Calculated properties

Formula  Symmetry  Functional  Average Bader volume of Ca [Å3]  Average Bader volume of Ni [Å3]  Average Bader volume of Ga [Å3]
Ca$_{2}$Ni$_{3}$Ga$_{5}$  Ibam  r2SCAN  13.2  16.5  18.2